chalcopyrite magnesium germanium diphosphide
functional: DFT-r2SCAN
VB1–VB2 splitting: 0.15 eV

SrSnCl₄ (I4̄m2)
functional: r2SCAN+rVV10
VB1–VB2 splitting: 2.16 eV

RbScO₂ (P6₃/mmc)
functional: DFT-r2SCAN
VB1–VB2 splitting: 0.00 eV

Bi₂OSe₂ (P4/nmm)
functional: r2SCAN+rVV10
VB1–VB2 splitting: 0.00 eV

KAlO2 (Pbca)
functional: DFT-r2SCAN
VB1–VB2 splitting: 0.00 eV

Cu₃ScS₃ (R3̄)
functional: DFT-r2SCAN
VB1–VB2 splitting: 0.00 eV

Rb2ReOCl5 (I4mm)
functional: r2SCAN+rVV10
VB1–VB2 splitting: 1.72 eV

YAuS₂ (P6₃/mmc)
functional: r2SCAN+rVV10
VB1–VB2 splitting: 0.00 eV

CaBeZr₂N₄ (Cmcm)
functional: DFT-r2SCAN
VB1–VB2 splitting: 0.00 eV

CuMg₂AlSe₄ (I4̄2m)
functional: DFT-r2SCAN
VB1–VB2 splitting: 0.03 eV

FrPrTe₂ (R3̄m)
functional: r2SCAN+rVV10
VB1–VB2 splitting: 0.00 eV

BaTa2Se6 (P-31m)
functional: r2SCAN+rVV10
VB1–VB2 splitting: 0.00 eV

Ba₆N₃H₂Cl (P3̄m1)
functional: r2SCAN+rVV10
VB1–VB2 splitting: 0.01 eV

C7H5BrO2 (C2/c)
functional: r2SCAN+rVV10
VB1–VB2 splitting: 0.00 eV

SmO(OH) (P21/m)
functional: DFT-r2SCAN
VB1–VB2 splitting: 0.34 eV

AuV₃O₉ (C2/c)
functional: DFT-r2SCAN
VB1–VB2 splitting: 0.05 eV

K₈ZnTl₁₀ (P4/nnc)
functional: DFT-r2SCAN
VB1–VB2 splitting: 0.00 eV

CsBa₂Al₂F₁₁ (I4/mmm)
functional: DFT-r2SCAN
VB1–VB2 splitting: 0.00 eV

Rb₂K₂V₂O₇ (C2/m)
functional: DFT-r2SCAN
VB1–VB2 splitting: 0.03 eV

sodium tetrathioarsenate (Na₃AsS₄) (I4̄3m)
functional: DFT-r2SCAN
VB1–VB2 splitting: 0.00 eV

thulium sesquisulfide (Tm₂S₃) (P2₁/m)
functional: DFT-r2SCAN
VB1–VB2 splitting: 0.36 eV

Rb₃HBrCl (P2₁/m)
functional: r2SCAN+rVV10
VB1–VB2 splitting: 0.00 eV

Ag3SbSe2S2 (C2)
functional: r2SCAN+rVV10
VB1–VB2 splitting: 0.15 eV

C16H16Cl2O2Sn (Cc)
functional: r2SCAN+rVV10
VB1–VB2 splitting: 0.00 eV

Y3Ga5HfO14 (P321)
functional: DFT-r2SCAN
VB1–VB2 splitting: 0.00 eV

SrAg₂SnSe₃S (P1)
functional: r2SCAN+rVV10
VB1–VB2 splitting: 1.84 eV

C₁₄H₁₂N₂NiO₄ (P2₁/c)
functional: r2SCAN+rVV10
VB1–VB2 splitting: 0.00 eV

Sm₂PdO₄ (Cmce)
functional: DFT-r2SCAN
VB1–VB2 splitting: 0.00 eV

Na₂MgGeS₄ (I4̄)
functional: DFT-r2SCAN
VB1–VB2 splitting: 0.07 eV

FrSeH (I4/m)
functional: r2SCAN+rVV10
VB1–VB2 splitting: 0.00 eV

TmSeF (Pnma)
functional: DFT-r2SCAN
VB1–VB2 splitting: 0.36 eV

ordered Mg₀.₂₅Cd₀.₇₅CO₃ (R3̄)
functional: DFT-r2SCAN
VB1–VB2 splitting: 0.01 eV